## monoclinic Ta3Mo8 (100) in #12, 11.3 Å thin film
r2SCAN meta-GGA results
surface energy γ: 3.66 J/m2